DFT results

| Compound | Symmetry | System | Theory | Remark | Result |
|---|---|---|---|---|---|
| FNa5O16Pr4Si4 | I-4, no. 82 | Zr_Pr, growth conditions giving the lowest defect formation energy | r2SCAN with HSE06 band edges | further charges may be stable | defect formation enthalpy with the Fermi energy at midgap -0.28 eV |
| ilmenite-type ZnGeO3 | R-3 | Li on Zn's site | hybrid DFT (HSE06) | - | charge-state transition level (0/1+) referenced to the VBM 0.51 eV; charge-state transition level (0/1+) under the CBM 3.91 eV; charge-state transition level (1−/0) referenced to the VBM 0.62 eV; charge-state transition level (1−/0) under the CBM 3.80 eV |
| BaN2Si | Cmce, no. 64 | v_N, Wyckoff site 8f, x = 0, y = 0.1, z = 0.42 | DD-RSH-CAM | - | charge-state transition level (1−/0) referenced to the VBM 3.55 eV; charge-state transition level (1−/0) under the CBM 1.25 eV; charge-state transition level (2−/1−) referenced to the VBM 4.59 eV; charge-state transition level (2−/1−) under the CBM 0.21 eV |
| MgVO3 | Cmcm | (101) surface, ending in MgVO3 over MgVO3, from the bulk band edges | DFT (r2SCAN) | - | VBM depth below vacuum 4.5 eV |
| Ag2HgGeTe2Se2 | C2 | (110) surface, ending in half a plane of Hg over Te, from the bulk band edges | r2SCAN+rVV10 | - | VBM depth below vacuum 5.1 eV |
| AsInOSr | P63mc, no. 186 | (10-10) face, terminated by a half-occupied layer of In2O2, with SrAs beneath, from the bulk band edges | hybrid DFT (HSE06) | - | CBM depth below vacuum 2.5 eV |
| Au2O7Se2 | Pba2, no. 32 | Ni_Au, in equilibrium with the competing phases the host would decompose into | r2SCAN+rVV10 with HSE06 band edges | - | defect formation energy of the +1 charge state for E_F at the valence band edge 1.54 eV; defect formation energy of the 0 charge state for E_F at the valence band edge 1.46 eV; defect formation energy of the -1 charge state for E_F at the valence band edge 3.37 eV |
| HfRu2Si | Fm-3m, no. 225 | B_Si | r2SCAN with HSE06 band edges | - | charge-state transition level (1−/0) referenced to the VBM 0.00 eV; charge-state transition level (1−/0) under the CBM 0.84 eV |
| Cu2In2S5Zn | Cm, no. 8 | Zn_Cu, on the 2a site, fractional coordinates 0, 0, 0 | hybrid DFT (HSE06) | - | charge-state transition level (0/1+) referenced to the VBM 1.14 eV; charge-state transition level (0/1+) under the CBM 0.02 eV |
| Nb3Te4S2 | C2/m | - | r2SCAN+rVV10 | - | exfoliation energy per unit area 23.9 meV/Å^2; E_exfol/atom 90 meV atom⁻¹; monolayer density of states at the Fermi level 0.37 per eV per atom; monolayer work function 5.16 eV; monolayer total magnetic moment 0.50 μB per formula unit |
| Cs3B6H12Se4Br | P63mc | Ba on Cs's site | hybrid DFT (HSE06) | - | charge-state transition level (1−/1+) referenced to the VBM 4.34 eV; charge-state transition level (1−/1+) under the CBM 1.28 eV |
| Cu2 Ge1 Mg1 Te4 | I4̄2m | Nd substituting for Cu | r2SCAN+rVV10 with HSE06 band edges | further charges may be stable | unpaired electron count excluding 4f shells at charge +2 0.00; unpaired electron count excluding 4f shells at charge +1 1; unpaired electron count excluding 4f shells at charge 0 0.00 |
| N10Si7Sr | Pc, no. 7 | v_Sr | r2SCAN with HSE06 band edges | - | ZPL (e⁻ capture at q = -1) 3.60 eV; reorganisation energy λ for electron capture by a centre of charge -1 0.88 eV; mean phonon energy E_ph for capture of an electron by the -1 charge state 92 meV; classical CC-diagram barrier to nonradiative electron trapping by a defect of charge -1 2.10 eV; E_em (radiative e⁻ capture, initial charge -1) 2.72 eV; 300 K emission peak width (FWHM) for capture of a CBM electron by the -1 charge state 0.69 eV |
| BaO12Sn4Zn3 | Im-3, no. 204 | F_O | r2SCAN with HSE06 band edges | - | charge-state transition level (0/1+) referenced to the VBM 2.95 eV; charge-state transition level (0/1+) under the CBM 0.01 eV |
| beta-Sn | I41/amd | neutral Sn vacancy, Sn-rich | DFT (r2SCAN) | - | formation energy before geometry optimization 0.81 eV |
| B2 RuSi | - | Mo in dilute solid solution | DFT (r2SCAN) | it replaces Ru; with a chemical potential of -0.78 eV for the replaced atom | solution energy referenced to the solute's elemental chemical potential 0.07 eV |
| Br6Rb2Ti | Fm-3m, no. 225 | (110) face, terminated by 2 Br, with Rb2TiBr2 beneath, from the bulk band edges | r2SCAN+rVV10 | - | VBM depth below vacuum 6.7 eV |
| xenotime YPO4 | I41/amd | Ni on Y's site | hybrid DFT (HSE06) | - | charge-state transition level (3−/2−) referenced to the VBM 7.78 eV; charge-state transition level (3−/2−) under the CBM 0.05 eV |
| BiGaS6Y2 | P21/m, no. 11 | (20-1) face, S-terminated, with Bi beneath, from the bulk band edges | r2SCAN+rVV10 | - | VBM depth below vacuum 6.6 eV |
| spinel CoRh2S4 | - | (100) face, terminated by 2 S, with 2 Rh beneath, from the bulk band edges | hybrid DFT (HSE06) | - | VBM depth below vacuum 7.0 eV |
| bixbyite O3Y2 | - | migration of the Al_Y–v_Y pair, triply negative | DFT (r2SCAN) | - | migration barrier for 3D percolation 2.20 eV; highest transition state energy for dopant hopping 1.79 eV |
| cuprite (Cu2O) | - | Cl_O-Mg_Cu complex | hybrid DFT (HSE06) | Cl_O–Mg_Cu(0) can rearrange into a lower defect; Cl_O–Mg_Cu can rearrange into a lower defect | spin magnetic moment in the 0 charge state 0 μB |
| N2Sr | I4/mmm, no. 139 | - | DFT (r2SCAN) | - | mean atomic volume 15 Å3/atom |
| OZn | - | N_O, growth conditions giving the lowest defect formation energy | r2SCAN with HSE06 band edges | - | defect formation energy of the +1 charge state for E_F at the valence band edge 1.60 eV; defect formation energy of the 0 charge state for E_F at the valence band edge 2.41 eV; defect formation energy of the -1 charge state for E_F at the valence band edge 3.98 eV |